DFT results

Q: What does DD-PBE0 on HSE06 geometries give for Fe in an interstitial position in alpha-gallium nitride (charge +1, spin 3/2, about C3v symmetry, nucleus: Ga with 4 N at 1.86 to 2.09 Å and 1 Fe at 2.29 Å, 2.29 Å from the atom with the most spin, mean of 3 alike)?
A: The quadrupole coupling eQVzz/h of ⁶⁹Ga is -48.9 MHz and the net spin on the atom (in its Voronoi cell) is -0.007 electrons.

Task: estimate the r²SCAN-D4//PBE0-D3(BJ) result for gaseous WOF.
Answer: energy of the broken-symmetry doublet relative to the quartet 33.1 kJ/mol

Task: estimate the harmonic transition-state theory on RPBE//rev-vdW-DF2 result for the reaction HCOOH* → HCO* + OH* on Ru(0001) precovered with 9.8 CO per nm² (1.02 nm² cell) (remark: the barrier may be too high, as the path starts above the reactants' lowest state; any barrier to entering the layer is left out).
Answer: log10 of the reaction probability per collision from the gas (300 °C, if the layer doesn't block it) -18.1

Task: estimate the r²SCAN with semicore states result for an O atom (bonded to 1 Ga and 3 Zn at 1.88 to 2.33 Å) in a-In–Ga–Zn–O with cation ratio In:Ga:Zn = 1:1:4 (melt-quench model no. 1, without defects) (remark: such values missed their lab check; a learned potential made the glass).
Answer: quadrupole coupling C_Q of ¹⁷O 2.67 MHz

Q: What does LAK on r²SCAN geometries give for a Zn atom (with a share of the trapped electrons; neighbours O at 1.92, 2.01 and 2.16 Å; nearest metal Ga at 2.39 Å; 2.51 Å from the defect) at interstitial H (charge -1; as a hydroxyl; nearest metals Ga at 2.4 Å, Zn at 2.5 Å, Zn at 2.5 Å, Zn at 2.6 Å and Zn at 3.0 Å) in a-Ga-Zn-O (cation ratio Ga:Zn = 1:5) (remark: such values missed their lab check; a learned potential made the glass; it may ionize in a larger cell; metals trap two of the electrons, and in HSE06 such forms are almost never as stable as charge +1; includes a lasting rearrangement of the glass)?
A: The quadrupole coupling C_Q of ⁶⁷Zn is -19.3 MHz and the field-gradient asymmetry η is 0.70.

Task: estimate the scalar-relativistic r²SCAN result for the Ne–Kr pair (neutral atoms, isolated) (lowest-energy electronic solution found).
Answer: highest occupied orbital energy (0.15 Å apart) -4.19 eV, highest occupied orbital energy (0.2 Å apart) -4.07 eV, highest occupied orbital energy (0.25 Å apart) -4.07 eV, highest occupied orbital energy (0.3 Å apart) -3.24 eV, highest occupied orbital energy (0.35 Å apart) -3.94 eV and highest occupied orbital energy (0.4 Å apart) -4.22 eV

Q: What does RPBE give for N in an interstitial position in ZrSi2 (zirconium disilicide) in Cmcm (remark: not checked against measurements)?
A: The formation energy relative to that of N's most stable site (extreme Zr-rich limit, where a native defect costs no energy) is 0.64 eV, the formation energy relative to that of N's most stable site (extreme Si-rich limit, where a native defect costs no energy) is 0.79 eV and the formation energy relative to that of N's most stable site (chemical potentials midway between their two extremes) is 0.00 eV.

Q: What does rev-vdW-DF2 give for gaseous Zn2(C7H16NO)2(Et)2 (C7H16NO has SMILES CN(C)CCC(C)(C)[O-]) (from the crystal with space group P21/c, 2 formula units per primitive cell)?
A: The dipole moment is 0.00 D, the lowest harmonic wavenumber is 25 cm-1, the mean Zn-O bond length is 2.010 Å, the mean Zn-C bond length is 1.979 Å and the mean Zn-N bond length is 2.243 Å.

Task: estimate the transition-state theory on r²SCAN+rVV10 result for the reaction RuCp2 → C10H9Ru* + H* (by C-H scission, with the H going to the surface's N; RuCp2 = bis(cyclopentadienyl)ruthenium) at a full inhibitor layer of aniline (bound by aniline → C6H6N* + ½ H2; 4.5 per nm²), less one molecule per cell, on bare TiN(100) slab (1.78 nm² supercell, gas pressure 10 Pa) (remark: not checked against measurements; the product can fall back, so it assumes a further step that takes 1 s; with estimated vibrations).
Answer: log10 of the net rate per site in s⁻¹, ignoring competing reactions (150 °C) -25.6, log10 of the net rate per site in s⁻¹, ignoring competing reactions (250 °C) -21.1 and log10 of the net rate per site in s⁻¹, ignoring competing reactions (350 °C) -19.4

Q: What does r²SCAN ΔSCF on r²SCAN+rVV10 geometries give for a C atom (in C2H6Al; bonded to 3 H and Al; one of 2 alike) of reacted AlMe3 (split into C2H6Al (on Ge) and CH3 (on Ge)) on clean Ge(100)-p(2×2) surface with asymmetric dimers (surface concentration Γ = 0.78 nm⁻²) (remark: its lab check passed, but had no case like this; other products may be lower)?
A: The core-level C 1s binding energy (from the vacuum level of the adsorbate-free surface, calibrated to one measured line) is 288.44 eV.

Q: What does PBEsol ΔSCF on r²SCAN+rVV10 geometries give for a surface Al atom (bonded to 6 Ru and 4 Al, and to Ga of the adsorbate; 0.1 Å below the adsorbate-free surface's top heavy atom) beside intact adsorbed GaMe3 on clean (110) surface of RuAl (surface concentration Γ = 1.00 nm⁻²) (remark: its lab check passed, but had no case like this; at best metastable, as a reacted form is lower)?
A: The core-level Al 2p3/2 binding-energy shift (relative to the substrate's own line) is 0.20 eV.

Task: estimate the harmonic transition-state theory on r²SCAN+rVV10//rev-vdW-DF2 result for the reaction Ta((CH3)3CN)(N(CH3)2)2(NH2)* + H* → Ta((CH3)3CN)(N(CH3)2)(NH2)* + HN(CH3)2* on N-terminated ε-TaN(10-11) (remark: the same calculation in rev-vdW-DF2 missed its lab check on barriers).
Answer: log10 of the backward rate constant in s⁻¹ (300 °C, per site at unit coverages) -5.5

Task: estimate the HSE06 on r²SCAN geometries result for an H atom (neighbours In at 1.92 Å (which has 5 O), In at 2.02 Å (5 O), In at 2.34 Å (5 O); nearest O at 2.64 and 2.82 Å) at an O vacancy holding one H (charge +1; as H on metal; the missing O was bonded to 3 In; nearest metals In at 2.0 Å, In at 2.0 Å, In at 2.2 Å, Ga at 3.5 Å and Zn at 3.7 Å) in a-In–Ga–Zn–O with cation ratio In:Ga:Zn = 3:1:2 (remark: such values missed their lab check, which had only other elements; a learned potential made the glass).
Answer: quadrupole coupling C_Q of ²H 0.045 MHz and field-gradient asymmetry η 0.58

Q: What does scalar-relativistic r²SCAN give for an isolated pair of neutral C and Y atoms (lowest electronic state found, the interaction energy over the bare nuclei's repulsion) (remark: not checked against measurements)?
A: The screening function (1.5 Å apart) is -0.000378 and the screening function (1.6 Å apart) is -0.00110.

Task: estimate the PBEsol result for randomly placed Mo atoms on Si sites in Mo3Si in Pm-3n (3.1 per 100 lattice sites, or 12% of the Si sites).
Answer: density 9.34 g/cm³ and volume change from the perfect crystal with as many sites (uncertain by 0.5 points or more) 1.2 %

Q: What does r²SCAN+rVV10 give for the antipolar Pbca phase of ZrO2 with 6.25% Si substitution on the cation sublattice (film constrained in plane to the (111) net of the polar phase, biaxially strained by +1%, own lowest-energy orientation, alloy modeled by one Zr30Si2O64 SQS)?
A: The effective coordination number of Si is 4.3, the mean bond length of Si is 1.724 Å, the effective coordination number of Zr is 6.7, the mean bond length of Zr is 2.154 Å, the effective coordination number of O is 3.1 and the mean bond length of O is 2.098 Å.

Task: estimate the rev-vdW-DF2 result for the band of the umbrella of SiH3 bonded to Ge (one mode per cell) at the reacting site after the step SiH4(g) → SiH3* + H* (at the two atoms of one dimer (bare Ge and bare Ge)) on otherwise H-covered Si(001)-2×1 (2.4 nm² cell) (remark: the product may have lower forms).
Answer: harmonic wavenumber 824 cm-1

Q: What does r²SCAN+rVV10 give for AlN(10-10), starting from the clean surface, with 3.2 N per nm² each exchanged for 3 Cl (A = 0.93 nm² per surface cell)?
A: The highest occupied level of the slab's upper half (relative to vacuum) is -7.65 eV and the lowest unoccupied level of the slab's upper half (relative to vacuum) is -2.90 eV.

Q: What does r²SCAN-D4//PBE0-D3(BJ) give for the gas-phase reaction AlMe2Cl → AlMe2 + Cl (remark: not checked against measurements)?
A: The bond dissociation enthalpy at 298 K is 505.4 kJ/mol.

Task: estimate the r²SCAN+rVV10//rev-vdW-DF2 result for PO adsorbed on CoAl(110) exposing both Al and Co atoms (remark: the same calculation in rev-vdW-DF2 missed its lab check; the slab's lower magnetic state isn't used).
Answer: formation energy (against H2O(g), PH3(g) and H2(g)) -1.98 eV

Q: What does r²SCAN give for an O atom (bonded to 2 In and 1 Ga; 3.29 Å from the defect) at an O vacancy (charge 0; the missing O was bonded to 3 In; nearest metals In at 1.5 Å, In at 2.1 Å, In at 2.5 Å, Zn at 2.8 Å and Zn at 3.3 Å) in a-In–Ga–Zn–O with cation ratio In:Ga:Zn = 4:2:3 (remark: not checked against measurements; a learned potential made the glass; with the core hole its sign may differ)?
A: The initial-state O 1s binding-energy shift (relative to its element's mean in the defect-free film) is 0.11 eV and the initial-state O 1s binding-energy shift (relative to the same atom without the defect) is -0.01 eV.

Task: estimate the HSE06-D3//r²SCAN+rVV10 result for acetic acid adsorbed on fluorinated rutile TiO2(110), with 5.2 terminal F and 5.2 bridging F per nm² (molecularly adsorbed at 0.87 per nm²) (remark: not checked against measurements; depends on the slab's thickness; the surface is metastable, as it has a lower form).
Answer: adsorption energy (negative if bound) -0.48 eV

Task: estimate the RPBE result for Ta substituting for Al at the (101)[010] symmetric tilt grain boundary in θ-CuAl2 (one solute atom per 0.92 nm²) (remark: not checked against measurements; a lower structure of the clean boundary exists).
Answer: segregation energy from a substitutional site in bulk CuAl2 (negative if bound) (most stable site) -0.13 eV

Q: What does r²SCAN+rVV10 give for AlN (wurtzite), O content 6.25% of anion sites, compensating cation vacancies 2.08% of cation sites (σ = 0, Al47N45O3 supercell)?
A: The longitudinal sound speed along c at open circuit is 10.98 km/s.